DFT results

compound	case	functional	remark	result
bare (111)-oriented platinum surface	As atom (bonded to 3 H, and to Pt of the surface) of intact adsorbed AsH3, 0.94 nm⁻² coverage	PBEsol ΔSCF on r2SCAN+rVV10 geometries	not checked against measurements; at best metastable, as a reacted form is lower	XPS chemical shift of As 3d5/2 vs. As bonded to 3 H in AsH₃(g) (adsorbate-free surface work function added) -0.59 eV
pristine GaAs(110)	surface As atom (bonded to H and 3 Ga; 0.4 Å below the adsorbate-free surface's top heavy atom) beside the adsorbed product of the step MeOH → OMe* + H* (MeOH dissociates at a bond to H), 0.74 nm⁻² coverage	PBEsol ΔSCF on r2SCAN+rVV10 geometries	its lab check passed, but had no case like this; the product may have lower forms	XPS chemical shift of As 3d5/2 from the substrate component 0.56 eV
bare m-ZrO₂(-111) surface	As atom (bonded to 3 H, and to Zr of the surface) of intact adsorbed AsH3, 0.75 nm⁻² coverage	PBEsol ΔSCF on r2SCAN+rVV10 geometries	not checked against measurements	ΔEB(As 3d5/2) relative to As bound to 3 H in AsH₃(g) -0.60 eV